Calculated properties

[HISS] oxygen vacancy near the a-Al₂O₃/β-Ga₂O₃(2̄01) interface, 3.1 Å into the amorphous Al2O3 from interface 1, at a site bonded to 3 Al, Fermi level at the VBM of β-Ga2O3, against O2 molecules (remark: one site in one model; not checked against measurements): formation energy (q = +1) = 2.04 eV, formation energy (q = 0) = 7.20 eV
[optB88-vdW//rev-vdW-DF2] NH₂(ads) on Mo(321) with an initial acetylacetonate coverage of 1.8 per nm², 1.67 nm² cell, acac: acetylacetonate (remark: the same calculation in rev-vdW-DF2 missed its lab check on clean surfaces; the layer has a lower arrangement that the search missed): reaction energy of formation from gaseous NH₃ and gaseous H₂ = -1.70 eV
[DFT-r2SCAN] interstitial H near the SiO₂/Si₀.₇₅Ge₀.₂₅(001) interface, with the Si₀.₇₅Ge₀.₂₅ strained to Si, 1.0 Å into the amorphous SiO2 from interface 2, bonded to 1 O at charge +1, bonded to 1 Si at charge -1, Fermi level at the VBM of Si0.75Ge0.25, against H2 molecules (remark: one site in one model; its rebonding leaves an atom further out short of a bond; not checked against measurements): formation energy (q = 0) = 1.21 eV
[optB88-vdW//rev-vdW-DF2] CH3N(CH3)CH2CH2 adsorbed on Al-terminated Ni2Al3(10-11) (remark: the same calculation in rev-vdW-DF2 missed its lab check): E_form (ref. CH₄(g), NH₃(g), H₂(g)) = 1.73 eV
[HISS] O at an interstitial site near the interface between (11̄00)-oriented 4H-SiC and its SiO₂ overlayer, 0.1 Å past interface 2 into the amorphous SiO₂, for q = +2 bound to 3 Si, for q = -2 bound to 2 Si, E_F at the 4H-SiC valence-band edge, reference O₂ molecules (remark: one site in one model; includes a wider rearrangement of the stack; the defect moves or rebonds away from this site; its depth differs with its charge; not checked against measurements): formation energy (q = +2) = -4.08 eV
[HISS] arsenic vacancy (V_As) in the vicinity of the Al₂O₃/In₀.₅Ga₀.₅As(110) interface, 7.1 Å into the In0.5Ga0.5As from interface 1, the upper (110) face of In0.5Ga0.5As against Al2O3, at a site bonded to 2 Ga + 2 In, Fermi level at the VBM of In0.5Ga0.5As, against grey As (remark: one site in one model; not checked against measurements): formation energy (q = +1) = 2.48 eV, formation energy (q = 0) = 3.44 eV, formation energy (q = -1) = 4.13 eV
[rev-vdW-DF2] OH on Si-terminated tetragonal WSi₂(112) with 12.9 preadsorbed O atoms per nm², supercell area of 1.24 nm² (remark: this method missed its lab check on clean surfaces; the surface itself rearranges; the layer rearranges into a higher form than its reference, and a lower one may exist; may include a further rebuilding of the surface): reaction energy of formation from gaseous H₂O and gaseous H₂ = -1.64 eV, adsorption energy penalty vs. the clean surface (positive = weaker binding) = -0.25 eV
[DFT-HSE06] O_i near the a-HfO₂/a-InGa₃Zn₂O₈ interface, 5.9 Å into the amorphous InGa3Zn2O8 from interface 1, bonded to 1 Ga + 1 O + 1 Zn at charge 0, bonded to 3 Ga at charge -2, Fermi level at the VBM of amorphous InGa3Zn2O8, against O2 molecules (remark: one site in one model; includes a wider rearrangement of the stack; not converged with the cell's size; its depth differs with its charge; not checked against measurements): formation energy (q = -2) = 4.89 eV
[DFT-HSE06] Ga-vacancy defect near the interface of a pseudomorphically strained Al₀.₂₅Ga₀.₇₅N epilayer on GaN(0001), 6.1 Å into the Al0.25Ga0.75N from interface 2, the N face, (000-1), of GaN against Al0.25Ga0.75N, at a site bonded to 4 N, Fermi level at the VBM of GaN, against α-Ga (remark: one site in one model; a broken-symmetry spin state; a hybrid's energy for a metal is a doubtful reference; not checked against measurements): formation energy (q = +1) = 7.24 eV
[DD-PBE0] F_O in a-In₂O₃, O site with In nearest neighbors at 2.10, 2.18, 2.21 and 2.22 Å before doping, E_C − E_F = 0, energies referred to ½F₂ and ½O₂ (remark: a learned potential made the glass; not checked against measurements; one site in one model): defect formation energy, q = +1 = -1.32 eV
[HISS] nitrogen vacancy (V_N) in the vicinity of the Si₃N₄/GaN(11̄00) interface, in a-Si₃N₄, 2.5 Å from interface 2, site bonded to 3 Si, E_F at the GaN VBM, referenced to molecular N₂ (remark: one site in one model; not checked against measurements): formation energy (q = +2) = -1.68 eV, formation energy (q = +1) = -0.62 eV, formation energy (q = 0) = 2.88 eV, formation energy (q = -1) = 7.07 eV
[rev-vdW-DF2] Al(acac)Cl adsorbed on Al-terminated NiAl(100), acac: acetylacetonate (remark: this method missed its lab check): E_f [Al(s)/CH₄(g)/H₂O(g)/HCl(g)/H₂(g) references] = -0.62 eV